{"compound": "amorphous In-Zn oxide (In:Zn = 5:1)", "system": "O atom (neighbours In at 2.10 Å (which has 6 O), In at 2.19 Å (5 O), In at 2.21 Å (5 O), In at 2.27 Å (6 O)), defect-free, quenched sample 7, 1 eV broadening, energy scale calibrated to ZnO's measured peak", "method": "r²SCAN with half a core hole", "remark": "not checked against measurements; a learned potential made the glass", "O K-edge XAS peak cross-section (1st of 4 peaks) [Mb]": 1.12, "σ_abs at O K-edge peak 2 of 4 [Mb]": 0.60, "σ_abs at the 3rd of 4 O K-edge peaks [Mb]": 0.93, "maximum cross-section of the 4th of 4 peaks in the O K-edge absorption spectrum [Mb]": 0.67}
{"compound": "amorphous Ga-Zn-O with Ga:Zn = 1:2", "system": "O atom (neighbours Ga at 1.84 Å (which has 4 O), Zn at 2.03 Å (5 O), Zn at 2.04 Å (5 O), Zn at 2.04 Å (4 O)), defect-free, quenched sample 1, 1 eV broadening, energy scale calibrated to ZnO's measured peak", "method": "LAK with a full core hole on r²SCAN geometries", "remark": "not checked against measurements; a learned potential made the glass", "O K-edge XAS peak cross-section (1st of 2 peaks) [Mb]": 1.01, "σ_abs at O K-edge peak 2 of 2 [Mb]": 0.59}
{"compound": "amorphous indium gallium zinc oxide with an atomic ratio of In:Ga:Zn = 1:4:1", "system": "O atom (neighbours Ga at 1.90 Å (which has 4 O), Ga at 1.93 Å (4 O), Ga at 1.94 Å (5 O)), defect-free, quenched sample 7, 1 eV broadening, energy scale calibrated to ZnO's measured peak", "method": "r²SCAN with a full core hole", "remark": "not checked against measurements; a learned potential made the glass", "O K-edge XAS peak cross-section (1st of 3 peaks) [Mb]": 1.32, "σ_abs at O K-edge peak 2 of 3 [Mb]": 0.99, "σ_abs at the 3rd of 3 O K-edge peaks [Mb]": 0.56}
{"compound": "amorphous In-Zn-O with In:Zn = 1:2", "system": "O atom (neighbours Zn at 1.92 Å (which has 4 O), Zn at 2.13 Å (5 O), In at 2.19 Å (6 O), In at 2.24 Å (5 O)), defect-free, quenched sample 4, 1 eV broadening, energy scale calibrated to ZnO's measured peak", "method": "r²SCAN with a full core hole", "remark": "not checked against measurements; a learned potential made the glass", "O K-edge XAS peak cross-section (1st of 4 peaks) [Mb]": 1.01, "σ_abs at O K-edge peak 2 of 4 [Mb]": 0.57, "σ_abs at the 3rd of 4 O K-edge peaks [Mb]": 0.64, "maximum cross-section of the 4th of 4 peaks in the O K-edge absorption spectrum [Mb]": 0.40}
{"compound": "amorphous Ga-Zn-O with Ga:Zn = 5:1", "system": "O atom (neighbours Ga at 1.88 Å (which has 5 O), Ga at 1.88 Å (4 O), Ga at 1.97 Å (5 O)), defect-free, quenched sample 1, 1 eV broadening, energy scale calibrated to ZnO's measured peak", "method": "LAK with a full core hole on r²SCAN geometries", "remark": "not checked against measurements; a learned potential made the glass", "O K-edge XAS peak cross-section (1st of 3 peaks) [Mb]": 1.46, "σ_abs at O K-edge peak 2 of 3 [Mb]": 0.96, "σ_abs at the 3rd of 3 O K-edge peaks [Mb]": 0.53}
{"compound": "amorphous In-Ga-O with In:Ga = 2:1", "system": "O atom (of a hydroxyl; neighbours In at 2.18 Å (which has 6 O), Ga at 2.24 Å (6 O), In at 2.25 Å (6 O); H at 0.979 Å; 0.98 Å from the defect) at interstitial H (charge +1; as a hydroxyl; nearest metals Ga at 2.6 Å, In at 2.7 Å, In at 2.8 Å, In at 2.8 Å and Ga at 3.1 Å), 1 eV broadening, energy scale calibrated to ZnO's measured peak", "method": "r²SCAN with a full core hole", "remark": "not checked against measurements; a learned potential made the glass", "O K-edge XAS peak cross-section (1st of 2 peaks) [Mb]": 1.48, "σ_abs at O K-edge peak 2 of 2 [Mb]": 0.81}
{"compound": "amorphous In-Zn-O with In:Zn = 1:5", "system": "O atom (of a hydroxyl; neighbours Zn at 1.97 Å (which has 5 O), Zn at 2.05 Å (5 O), Zn at 2.09 Å (5 O); H at 0.969 Å; 0.97 Å from the defect) at interstitial H (charge +1; as a hydroxyl; nearest metals Zn at 2.4 Å, Zn at 2.5 Å, Zn at 2.5 Å, Zn at 2.6 Å and Zn at 2.6 Å), 1 eV broadening, energy scale calibrated to ZnO's measured peak", "method": "LAK with a full core hole on r²SCAN geometries", "remark": "not checked against measurements; a learned potential made the glass; includes a lasting rearrangement of the glass", "height of the only peak in the O K-edge absorption cross-section [Mb]": 1.38}
{"compound": "amorphous Ga-Zn-O with Ga:Zn = 1:1", "system": "O atom (neighbours Ga at 1.83 Å (which has 4 O), Ga at 1.86 Å (4 O), Zn at 2.03 Å (4 O)), defect-free, quenched sample 6, 1 eV broadening, energy scale calibrated to ZnO's measured peak", "method": "r²SCAN with half a core hole", "remark": "not checked against measurements; a learned potential made the glass", "O K-edge XAS peak cross-section (1st of 3 peaks) [Mb]": 0.96, "σ_abs at O K-edge peak 2 of 3 [Mb]": 0.98, "σ_abs at the 3rd of 3 O K-edge peaks [Mb]": 0.44}
{"compound": "amorphous In-Ga-O with In:Ga = 1:5", "system": "mean spectrum of 8 random O atoms, defect-free, quenched sample 5, 1 eV broadening, energy scale calibrated to ZnO's measured peak", "method": "r²SCAN with a full core hole", "remark": "not checked against measurements; a learned potential made the glass", "O K-edge XAS peak cross-section (1st of 2 peaks) [Mb]": 1.15, "σ_abs at O K-edge peak 2 of 2 [Mb]": 0.86}
{"compound": "amorphous Ga-Zn oxide (Ga:Zn = 2:1)", "system": "O atom (neighbours Ga at 1.83 Å (which has 4 O), Ga at 1.88 Å (5 O), Ga at 1.91 Å (4 O); 3.2 Å from the defect) at an O vacancy (charge 0; the missing O was bonded to 2 Ga and 1 Zn; nearest metals Ga at 1.5 Å, Ga at 1.6 Å, Zn at 3.3 Å, Ga at 3.3 Å and Ga at 3.5 Å), 1 eV broadening, energy scale calibrated to ZnO's measured peak", "method": "LAK with a full core hole on r²SCAN geometries", "remark": "not checked against measurements; a learned potential made the glass", "O K-edge XAS peak cross-section (1st of 3 peaks) [Mb]": 0.96, "σ_abs at O K-edge peak 2 of 3 [Mb]": 1.01, "σ_abs at the 3rd of 3 O K-edge peaks [Mb]": 0.84}
{"compound": "a-InGaZnO4 cooled at a rate of 270 × 10¹² K/s", "system": "O atom (neighbours In at 2.05 Å (which has 5 O), In at 2.08 Å (6 O), In at 2.12 Å (6 O); 3.73 Å from the defect) at an O vacancy (charge 0; the missing O was bonded to 2 In and 1 Ga; nearest metals Ga at 1.1 Å, In at 2.0 Å, In at 3.0 Å, Zn at 3.2 Å and In at 3.6 Å), 1 eV broadening, energy scale calibrated to ZnO's measured peak", "method": "r²SCAN with half a core hole", "remark": "not checked against measurements; a learned potential made the glass; includes a lasting rearrangement of the glass", "O K-edge XAS peak cross-section (1st of 3 peaks) [Mb]": 1.07, "σ_abs at O K-edge peak 2 of 3 [Mb]": 0.79, "σ_abs at the 3rd of 3 O K-edge peaks [Mb]": 0.88}
{"compound": "amorphous indium gallium zinc oxide with an atomic ratio of In:Ga:Zn = 3:2:1", "system": "O atom (neighbours Ga at 1.86 Å (which has 4 O), Ga at 1.98 Å (5 O), In at 2.18 Å (6 O), In at 2.26 Å (5 O); 3.97 Å from the defect) at an O vacancy (charge 0; the missing O was bonded to 2 In and 1 Ga; nearest metals In at 1.7 Å, In at 1.9 Å, Ga at 2.6 Å, Ga at 3.1 Å and Ga at 3.4 Å), 1 eV broadening, energy scale calibrated to ZnO's measured peak", "method": "r²SCAN with a full core hole", "remark": "not checked against measurements; a learned potential made the glass", "O K-edge XAS peak cross-section (1st of 3 peaks) [Mb]": 1.19, "σ_abs at O K-edge peak 2 of 3 [Mb]": 0.74, "σ_abs at the 3rd of 3 O K-edge peaks [Mb]": 0.74}
{"compound": "amorphous In-Zn-O with In:Zn = 1:1", "system": "O atom (neighbours Zn at 1.92 Å (which has 4 O), In at 2.09 Å (6 O), In at 2.13 Å (5 O)), defect-free, quenched sample 7, 1 eV broadening, energy scale calibrated to ZnO's measured peak", "method": "LAK with a full core hole on r²SCAN geometries", "remark": "not checked against measurements; a learned potential made the glass", "O K-edge XAS peak cross-section (1st of 3 peaks) [Mb]": 0.96, "σ_abs at O K-edge peak 2 of 3 [Mb]": 0.68, "σ_abs at the 3rd of 3 O K-edge peaks [Mb]": 0.48}
{"compound": "amorphous In-Zn oxide (In:Zn = 1:3)", "system": "O atom (neighbours Zn at 1.94 Å (which has 3 O), Zn at 2.01 Å (4 O), Zn at 2.02 Å (4 O), Zn at 2.15 Å (4 O); 1.52 Å from the defect) at an O vacancy (charge +2; the missing O was bonded to 4 Zn; nearest metals Zn at 1.8 Å, Zn at 1.9 Å, Zn at 2.0 Å, Zn at 2.1 Å and Zn at 3.0 Å), 1 eV broadening, energy scale calibrated to ZnO's measured peak", "method": "r²SCAN with half a core hole", "remark": "not checked against measurements; a learned potential made the glass", "O K-edge XAS peak cross-section (1st of 3 peaks) [Mb]": 1.09, "σ_abs at O K-edge peak 2 of 3 [Mb]": 0.98, "σ_abs at the 3rd of 3 O K-edge peaks [Mb]": 0.67}
{"compound": "amorphous indium gallium zinc oxide with an atomic ratio of In:Ga:Zn = 3:1:1", "system": "O atom (neighbours Zn at 1.91 Å (which has 4 O), Zn at 1.97 Å (3 O), In at 2.04 Å (4 O); 2.39 Å from the defect) at an O vacancy (charge 0; the missing O was bonded to 2 In and 2 Zn; nearest metals Zn at 1.6 Å, Zn at 1.8 Å, In at 1.8 Å, In at 2.5 Å and Zn at 3.7 Å), 1 eV broadening, energy scale calibrated to ZnO's measured peak", "method": "LAK with a full core hole on r²SCAN geometries", "remark": "not checked against measurements; a learned potential made the glass", "O K-edge XAS peak cross-section (1st of 3 peaks) [Mb]": 0.53, "σ_abs at O K-edge peak 2 of 3 [Mb]": 0.64, "σ_abs at the 3rd of 3 O K-edge peaks [Mb]": 0.86}
{"compound": "amorphous In-Ga-O with In:Ga = 1:2", "system": "O atom (neighbours Ga at 1.80 Å (which has 4 O), Ga at 1.87 Å (5 O), In at 2.19 Å (6 O); 2.49 Å from the defect) at an O vacancy (charge +2; the missing O was bonded to 2 In and 2 Ga; nearest metals In at 2.1 Å, Ga at 2.4 Å, Ga at 2.5 Å, In at 2.5 Å and Ga at 3.6 Å), 1 eV broadening, energy scale calibrated to ZnO's measured peak", "method": "r²SCAN with a full core hole", "remark": "not checked against measurements; a learned potential made the glass", "O K-edge XAS peak cross-section (1st of 4 peaks) [Mb]": 1.07, "σ_abs at O K-edge peak 2 of 4 [Mb]": 0.99, "σ_abs at the 3rd of 4 O K-edge peaks [Mb]": 0.54, "maximum cross-section of the 4th of 4 peaks in the O K-edge absorption spectrum [Mb]": 0.46}
{"compound": "amorphous Ga-Zn-O with Ga:Zn = 1:5", "system": "O atom (neighbours Ga at 1.78 Å (which has 4 O), Ga at 1.83 Å (4 O), Zn at 2.00 Å (4 O)), defect-free, quenched sample 1, 1 eV broadening, energy scale calibrated to ZnO's measured peak", "method": "r²SCAN with half a core hole", "remark": "not checked against measurements; a learned potential made the glass", "O K-edge XAS peak cross-section (1st of 3 peaks) [Mb]": 1.21, "σ_abs at O K-edge peak 2 of 3 [Mb]": 0.84, "σ_abs at the 3rd of 3 O K-edge peaks [Mb]": 0.47}
{"compound": "amorphous indium gallium zinc oxide with an atomic ratio of In:Ga:Zn = 4:2:3", "system": "O atom (neighbours Ga at 1.85 Å (which has 4 O), Ga at 1.86 Å (4 O), In at 2.19 Å (6 O)), defect-free, quenched sample 5, 1 eV broadening, energy scale calibrated to ZnO's measured peak", "method": "r²SCAN with half a core hole", "remark": "not checked against measurements; a learned potential made the glass", "O K-edge XAS peak cross-section (1st of 2 peaks) [Mb]": 1.13, "σ_abs at O K-edge peak 2 of 2 [Mb]": 1.19}
{"compound": "amorphous In-Ga-Zn oxide (In:Ga:Zn = 4:1:1)", "system": "O atom (of a hydroxyl; neighbours In at 2.11 Å (which has 6 O), In at 2.29 Å (6 O), In at 2.38 Å (6 O); H at 0.980 Å; 0.98 Å from the defect) at interstitial H (charge +1; as a hydroxyl; nearest metals In at 2.4 Å, In at 2.6 Å, In at 2.7 Å, Ga at 2.8 Å and Ga at 2.8 Å), 1 eV broadening, energy scale calibrated to ZnO's measured peak", "method": "r²SCAN with a full core hole", "remark": "not checked against measurements; a learned potential made the glass; includes a lasting rearrangement of the glass", "O K-edge XAS peak cross-section (1st of 2 peaks) [Mb]": 0.83, "σ_abs at O K-edge peak 2 of 2 [Mb]": 1.34}
{"compound": "amorphous indium gallium zinc oxide with an atomic ratio of In:Ga:Zn = 3:1:2", "system": "O atom (neighbours Ga at 1.87 Å (which has 4 O), Zn at 2.19 Å (4 O), In at 2.31 Å (5 O), In at 2.35 Å (5 O); 2.79 Å from the defect) at an O vacancy (charge +2; the missing O was bonded to 3 In and 1 Zn; nearest metals In at 2.4 Å, In at 2.4 Å, In at 2.4 Å, Zn at 2.9 Å and In at 3.2 Å), 1 eV broadening, energy scale calibrated to ZnO's measured peak", "method": "r²SCAN with half a core hole", "remark": "not checked against measurements; a learned potential made the glass", "O K-edge XAS peak cross-section (1st of 3 peaks) [Mb]": 1.19, "σ_abs at O K-edge peak 2 of 3 [Mb]": 0.59, "σ_abs at the 3rd of 3 O K-edge peaks [Mb]": 0.53}
{"compound": "amorphous In-Ga-O with In:Ga = 1:1", "system": "O atom (neighbours Ga at 1.87 Å (which has 4 O), Ga at 1.92 Å (5 O), Ga at 2.01 Å (5 O)), defect-free, quenched sample 7, 1 eV broadening, energy scale calibrated to ZnO's measured peak", "method": "r²SCAN with half a core hole", "remark": "not checked against measurements; a learned potential made the glass", "O K-edge XAS peak cross-section (1st of 3 peaks) [Mb]": 1.22, "σ_abs at O K-edge peak 2 of 3 [Mb]": 1.04, "σ_abs at the 3rd of 3 O K-edge peaks [Mb]": 1.03}
{"compound": "amorphous Ga2O3", "system": "O atom (neighbours Ga at 1.87 Å (which has 5 O), Ga at 1.90 Å (4 O), Ga at 1.93 Å (5 O)), defect-free, quenched sample 8, 1 eV broadening, energy scale calibrated to ZnO's measured peak", "method": "LAK with a full core hole on r²SCAN geometries", "remark": "not checked against measurements; a learned potential made the glass", "O K-edge XAS peak cross-section (1st of 3 peaks) [Mb]": 1.25, "σ_abs at O K-edge peak 2 of 3 [Mb]": 0.58, "σ_abs at the 3rd of 3 O K-edge peaks [Mb]": 0.56}
{"compound": "amorphous indium gallium zinc oxide with an atomic ratio of In:Ga:Zn = 2:3:1", "system": "O atom (of a hydroxyl; neighbours Ga at 2.02 Å (which has 5 O), Ga at 2.06 Å (5 O), Zn at 2.06 Å (5 O); H at 0.985 Å; 0.98 Å from the defect) at interstitial H (charge +1; as a hydroxyl; nearest metals Ga at 2.6 Å, Zn at 2.6 Å, Ga at 2.6 Å, Ga at 2.9 Å and Ga at 3.3 Å), 1 eV broadening, energy scale calibrated to ZnO's measured peak", "method": "LAK with a full core hole on r²SCAN geometries", "remark": "not checked against measurements; a learned potential made the glass", "O K-edge XAS peak cross-section (1st of 3 peaks) [Mb]": 1.39, "σ_abs at O K-edge peak 2 of 3 [Mb]": 1.10, "σ_abs at the 3rd of 3 O K-edge peaks [Mb]": 0.79}
{"compound": "amorphous In-Zn oxide (In:Zn = 2:1)", "system": "O atom (neighbours In at 2.06 Å (which has 5 O), In at 2.09 Å (6 O), In at 2.15 Å (6 O)), defect-free, quenched sample 7, 1 eV broadening, energy scale calibrated to ZnO's measured peak", "method": "LAK with a full core hole on r²SCAN geometries", "remark": "not checked against measurements; a learned potential made the glass", "O K-edge XAS peak cross-section (1st of 3 peaks) [Mb]": 0.98, "σ_abs at O K-edge peak 2 of 3 [Mb]": 0.47, "σ_abs at the 3rd of 3 O K-edge peaks [Mb]": 0.38}
{"compound": "amorphous indium gallium zinc oxide with an atomic ratio of In:Ga:Zn = 5:1:3", "system": "mean spectrum of 8 random O atoms, defect-free, quenched sample 6, 1 eV broadening, energy scale calibrated to ZnO's measured peak", "method": "r²SCAN with a full core hole", "remark": "not checked against measurements; a learned potential made the glass", "O K-edge XAS peak cross-section (1st of 2 peaks) [Mb]": 0.89, "σ_abs at O K-edge peak 2 of 2 [Mb]": 0.78}
{"compound": "amorphous indium gallium zinc oxide with an atomic ratio of In:Ga:Zn = 1:3:2", "system": "O atom (neighbours Ga at 1.84 Å (which has 4 O), Zn at 1.98 Å (4 O), Ga at 2.01 Å (5 O), Zn at 2.16 Å (5 O)), defect-free, quenched sample 6, 1 eV broadening, energy scale calibrated to ZnO's measured peak", "method": "LAK with a full core hole on r²SCAN geometries", "remark": "not checked against measurements; a learned potential made the glass", "O K-edge XAS peak cross-section (1st of 3 peaks) [Mb]": 1.43, "σ_abs at O K-edge peak 2 of 3 [Mb]": 0.48, "σ_abs at the 3rd of 3 O K-edge peaks [Mb]": 0.44}
{"compound": "amorphous In-Ga-Zn oxide (In:Ga:Zn = 10:1:1)", "system": "O atom (neighbours Zn at 2.02 Å (which has 4 O), In at 2.05 Å (5 O), In at 2.12 Å (6 O)), defect-free, quenched sample 6, 1 eV broadening, energy scale calibrated to ZnO's measured peak", "method": "r²SCAN with half a core hole", "remark": "not checked against measurements; a learned potential made the glass", "O K-edge XAS peak cross-section (1st of 2 peaks) [Mb]": 0.93, "σ_abs at O K-edge peak 2 of 2 [Mb]": 1.13}
{"compound": "amorphous indium gallium zinc oxide with an atomic ratio of In:Ga:Zn = 1:1:4", "system": "O atom (neighbours Ga at 1.91 Å (which has 4 O), Ga at 1.98 Å (4 O), Zn at 2.03 Å (4 O), In at 2.29 Å (5 O); 3.05 Å from the defect) at an O vacancy (charge +2; the missing O was bonded to 2 In and 2 Zn; nearest metals Zn at 2.2 Å, Zn at 2.2 Å, Ga at 2.7 Å, In at 2.8 Å and In at 2.9 Å), 1 eV broadening, energy scale calibrated to ZnO's measured peak", "method": "r²SCAN with a full core hole", "remark": "not checked against measurements; a learned potential made the glass", "O K-edge XAS peak cross-section (1st of 3 peaks) [Mb]": 1.11, "σ_abs at O K-edge peak 2 of 3 [Mb]": 0.74, "σ_abs at the 3rd of 3 O K-edge peaks [Mb]": 0.72}
{"compound": "amorphous indium gallium zinc oxide with an atomic ratio of In:Ga:Zn = 5:1:6", "system": "O atom (neighbours In at 2.03 Å (which has 5 O), In at 2.08 Å (3 O), In at 2.09 Å (5 O); 2.55 Å from the defect) at an O vacancy (charge 0; the missing O was bonded to 3 In; nearest metals In at 1.5 Å, In at 2.2 Å, In at 2.6 Å, In at 3.5 Å and Zn at 3.5 Å), 1 eV broadening, energy scale calibrated to ZnO's measured peak", "method": "LAK with a full core hole on r²SCAN geometries", "remark": "not checked against measurements; a learned potential made the glass; includes a lasting rearrangement of the glass", "O K-edge XAS peak cross-section (1st of 4 peaks) [Mb]": 0.70, "σ_abs at O K-edge peak 2 of 4 [Mb]": 0.58, "σ_abs at the 3rd of 4 O K-edge peaks [Mb]": 0.57, "maximum cross-section of the 4th of 4 peaks in the O K-edge absorption spectrum [Mb]": 0.50}